We ran transition-state theory on r2SCAN+rVV10 on the reaction Ge-H* + SiH3Me → Ge-SiH2Me* + H2 (SiH3Me = methylsilane) on Ge(100)-(2×1), with one H on each dimer atom (1.28 nm² cell, gas at 10 Pa) (remark: not checked against measurements; other bonds change too) and found that its log10 of the attempt frequency for desorption of the volatile product in s⁻¹ at 250 °C is 12.4 and its log10(k_des/s⁻¹) of the gaseous product at 250 °C is 12.8.
We ran HSE06 (partly with r2SCAN force constants) + T-matrix and Boltzmann transport on the point defect As_Sb in B3 aluminum antimonide (neutral) (remark: the same calculation in r2SCAN missed its lab check) and found that its lattice heat conductivity for 1 × 10¹⁷ defects per cubic centimetre at room temperature is 68.5 W m-1 K-1, its lattice component of the thermal conductivity at room temperature with 1 × 10¹⁸ defects per cm³ is 67.7 W m-1 K-1, its κL at room temperature with 1 × 10¹⁹ defects/cm³ is 61.4 W m-1 K-1, its lattice thermal conductivity κL (300 K, 1e20 defects/cm³) is 41.6 W m-1 K-1 and its κL at room temperature with 1 × 10²¹ defects/cm³ is 19.7 W m-1 K-1.
When the gas-phase abstraction Ni(dmap)2 + OH → Ni(CH3N(CH3)CH2CH(CH2)O)(dmap) + H2O (dmap: 1-dimethylamino-2-propoxide) is calculated with ωB97M-V//ωB97X-D3(BJ) (remark: this method missed its lab check on activation energies), the H(TS) − H(separated reactants) at 298 K on the doublet (S = 1/2) surface is -19.7 kJ mol⁻¹.
We ran harmonic transition-state theory on rev-vdW-DF2 on the isomerization of adsorbed cyclo[SiSiSi] to adsorbed open-chain SiSiSi on the (10-15) surface of ruthenium (remark: this method missed its lab check on barriers; an adsorbate's atoms are at most weakly bonded to each other) and found that its 200 °C forward rate constant, log10(k/s⁻¹) is 2.5, its 300 °C forward rate constant, log10(k/s⁻¹) is 4.3, its 400 °C forward rate constant, log10(k/s⁻¹) is 5.6 and its log10 of the reverse rate constant in s⁻¹ at 300 °C is -3.5.
We ran HISS on O vacancy with 2 added H atoms near the amorphous HfO2/amorphous InGa3Zn2O8 interface (2.5 Å into the amorphous InGa3Zn2O8 from interface 1) (remark: one site in one model; includes a wider rearrangement of the stack; not checked against measurements) and found that its binding energy against dissociation into 2 free H atoms (positive = bound), at EF = EC of amorphous InGa3Zn2O8 is 5.19 eV.
When a nearest-neighbor V_O–Sn_Si pair in quartz (silica) in No. 154 (charge 0) is calculated with r²SCAN (remark: such values missed their lab check), the initial-state O 1s core-level binding energy shift relative to pristine bulk for an atom 2.3 Å from the defect center (3rd highest value among 3 inequivalent site types at that distance) is -0.78 eV, the initial-state ΔEB(O 1s) w.r.t. perfect crystal (one atom at r = 2.3 Å from defect center, 2nd highest value of 3 site types at this r) is -0.59 eV, the oxygen 1s initial-state core-level shift (CLS) in binding energy with respect to the pristine crystal, for the one atom with the highest value among 3 inequivalent types 2.3 Å from the center of the defect is -0.51 eV, the initial-state O 1s BE shift vs. pristine bulk (one atom, 2.9 Å from defect center) is 0.44 eV, the O 1s binding-energy shift from the defect-free crystal in the initial-state approximation (average of 2 atoms 3.0 Å from the defect center) is 0.54 eV and the initial-state O 1s BE shift vs. pristine bulk (one atom, 3.3 Å from defect center) is 0.22 eV.
When the gas-phase dissociative electron attachment e⁻ + SiCl2(NMe3) → SiCl2⁻ + NMe3 is calculated with PBE0-D3(BJ)//ωB97X-D3(BJ) (remark: not checked against measurements), the Eth (thermochemical, 0 K) is -0.09 eV.
When the Σ7 (321)[-111] symmetric tilt grain boundary in bcc V is calculated with LAK + Landauer transport (remark: the same calculation in r2SCAN missed its lab check), the RA is 0.644 fΩ m², the average probability of electron reflection is 56.7 % and the area-normalised Landauer conductance, G/A is 0.8815 ×10¹⁵ S/m².
When one Cu atom on free-standing graphene with a single C vacancy, at 2% biaxial tension is calculated with RPBE on r2SCAN+rVV10 geometries (remark: not checked against measurements; assumes that the spin changes freely; leaving the opening costs more), the Eb for penetration through the sheet, from the landing site is 1.22 eV.
We ran r²SCAN on cobalt disilicide (CoSi2) in No. 225 (fluorite-type structure, in uniaxial strain normal to (111), lateral lattice held) and found that its volume change at 1.2% tensile strain is 1.2 %, its volume change at 3% tensile strain is 3.0 %, its volume change at 6% tensile strain is 6.0 %, its volume change at 9% tensile strain is 9.0 %, its volume change at 10.5% tensile strain is 10.5 % and its volume change at 11.2% tensile strain is 11.3 %.
When a Ga atom (bonded to 5 O; 3.76 Å from the defect) at interstitial H (charge -1; as a hydroxyl; nearest metals Ga at 2.5 Å, In at 2.7 Å, Zn at 3.0 Å, In at 3.4 Å and In at 3.5 Å) in amorphous InGaZnO4 quenched at 270 K/ps is calculated with r²SCAN (remark: not checked against measurements; a learned potential made the glass; it may ionize in a larger cell; metals trap two of the electrons, and in HSE06 such forms are almost never as stable as charge +1; without the cell's charged background, about 0.2 eV higher per unit of positive charge; with the core hole its sign may differ), the Ga 1s binding energy shift in the initial-state approximation, relative to the Ga mean in the pristine film is -0.21 eV and the change in the atom's initial-state Ga 1s binding energy on introducing the defect is -0.20 eV.
We ran RPBE//rev-vdW-DF2 on the cyclo[CH(SiCl)CHCHCHCH](a) → cyclo[CH(Si)CHCHCHCH](a) + Cl(a) step on a Mo3Si(110) slab with Si termination and found that its activation barrier relative to the adsorbed reactant is 0.21 eV.
We ran scalar-relativistic r2SCAN on an isolated pair of neutral Al and Ag atoms (lowest electronic state found, spin-unrestricted) and found that its ⟨S²⟩ at 0.2 Å is 0.00, its ⟨S²⟩ at 0.25 Å is 0.00, its ⟨S²⟩ at 0.3 Å is 0.00, its ⟨S²⟩ at 0.35 Å is 2.01, its ⟨S²⟩ at 0.4 Å is 2.01 and its ⟨S²⟩ at 0.45 Å is 2.01.
We ran r²SCAN on an O atom (bonded to 1 In, 1 Ga and 1 Zn; 2.98 Å from the defect) at an O vacancy holding one H (charge -1; as H on metal; the missing O was bonded to 2 In and 1 Ga; nearest metals In at 1.4 Å, In at 1.8 Å, Ga at 2.3 Å, Zn at 3.4 Å and Zn at 3.4 Å) in amorphous In-Ga-Zn oxide (In:Ga:Zn = 1:3:2) (remark: not checked against measurements; a learned potential made the glass; metals trap two of the electrons, and in HSE06 such forms are almost never as stable as charge +1; without the cell's charged background, about 0.2 eV higher per unit of positive charge; with the core hole its sign may differ) and found that its O 1s binding energy shift in the initial-state approximation, relative to the O mean in the pristine film is -0.39 eV and its change in the atom's initial-state O 1s binding energy on introducing the defect is 0.07 eV.
We ran rev-vdW-DF2 on CHOH(a) → CH(a) + OH(a), CoAl(110), Al/Co termination (remark: this method missed its lab check) and found that its activation barrier relative to the adsorbed reactant is 0.03 eV.
We ran scalar-relativistic r2SCAN on an isolated neutral Xe–Hg atom pair (lowest electronic state found) and found that its energy of the HOMO with the atoms 0.9 Å apart is -3.00 eV, its energy of the HOMO with the atoms 1 Å apart is -2.99 eV, its energy of the HOMO with the atoms 1.1 Å apart is -3.14 eV, its energy of the HOMO with the atoms 1.2 Å apart is -3.30 eV, its energy of the HOMO with the atoms 1.3 Å apart is -3.44 eV and its energy of the HOMO with the atoms 1.4 Å apart is -3.54 eV.
When fluorine interstitial (F_i) in a-In-Ga-Zn-O with In:Ga:Zn = 1:2:1 (at a site where it rests at charge -1 as a fluoride ion, with F bonded to Ga at 2.01 Å, In at 2.40 Å, Fermi level at the conduction band minimum, against ½F2) is calculated with DD-PBE0 (remark: a learned potential made the glass; not checked against measurements; one site in one model), the formation energy of the defect in the -1 charge state is -3.66 eV.
We ran r2SCAN+rVV10 on an N atom (bonded to 2 H and Si) of gaseous aminotrimethylsilane (SiMe3(NH2)) (isolated molecule) and found that its nitrogen–hydrogen bond length is 1.01 Å and its nitrogen–silicon bond length is 1.73 Å.
When the point defect Br_Te in tellurium-I is calculated with DD-RSH-CAM, the nearest-neighbor Br-Te distance (charge state +1) is 2.90 Å, the distance of the Br atom from the lattice site, charge +1 is 0.53 Å, the nearest-neighbor Br-Te distance (charge state 0) is 2.73 Å, the distance of the Br atom from the lattice site, charge 0 is 0.49 Å, the nearest-neighbor Br-Te distance (charge state -1) is 2.68 Å and the distance of the Br atom from the lattice site, charge -1 is 0.62 Å.
When interstitial C at the asymmetric 52.2° grain boundary (3 -4 0)/(2 -11 10) (Σ75) in fcc Rh (site ranked 73 of 141 from the most stable by a learned potential, 0.92 solute atoms per nm²) is calculated with RPBE (remark: not checked against measurements), the E_seg relative to the most stable site in bulk Rh (negative if bound) is 0.05 eV.
We ran one-shot HSE06 on r2SCAN+rVV10 orbitals and geometries on an M-phase (P21/c) Hf0.5Zr0.5O2 (011) film with 16 layers of metal ions and vacuum on both sides (Hf and Zr in alternate planes, bare) (remark: not checked against measurements; the k-mesh can miss a band edge) and found that its EEA from the bulk CB edge on the high-vacuum-level side of the film is 1.61 eV and its depth of the bulk conduction band minimum below vacuum on the lower-vacuum-level side is 1.57 eV.
When an anti-aligned SnSe2-on-ZrSe2 bilayer in the AbC BaC registry (sites lettered from the bottom, anions in capitals, strained to a common lattice) is calculated with r2SCAN+rVV10 (remark: not checked against measurements), the energy of the valence band top at the Gamma point measured from the vacuum level above is -6.066 eV, the layer 1 contribution to the VBM (layers counted from the bottom) is 99 %, the layer 2 contribution to the VBM (layers counted from the bottom) is 1 %, the vacuum-aligned CBM at M (top-side vacuum reference) is -5.307 eV, the layer 1 contribution to the CBM (layers counted from the bottom) is 52 % and the layer 2 contribution to the CBM (layers counted from the bottom) is 48 %.
We ran rev-vdW-DF2 on CH2CH adsorbed on Si/Ti-terminated C54-TiSi2(131) (axes a < b < c) and found that its q_Bader(ads) is -1.31 e, its ΔΦ_ads at an area of 1.11 nm² per adsorbate is -0.05 eV and its highest harmonic wavenumber of the adsorbate is 3064 cm^-1.
We ran r2SCAN on r2SCAN+rVV10 geometries on an F atom (in F5H5HfN3W; bonded to W; accepting an H bond from N; one of 3 alike) of the adsorbed product of the step Hf-N-H* + WF6 → Hf-N-WF5* + HF (earlier: HfCl4 binds at N-H and loses Cl as HCl, then NH3 replaces the grafted group's Cl with NH2, releasing HCl (three times)) on β-Si3N4 (0001) with surface densities of 6.0 nm⁻² for NH2 and 6.0 nm⁻² for NH (coverage 0.67 per nm²) (remark: the product may have lower forms) and found that its ground-state QTAIM charge of F is -0.66 e, its final-state Bader charge of F, including the core-hole charge is 0.03 e, its ΔN_Bader of the adsorbate (core-hole state minus ground state, overestimates charge transfer) is 0.16 and its peak-to-peak variation of the initial-state fluorine 1s shift among like atoms is 0.50 eV.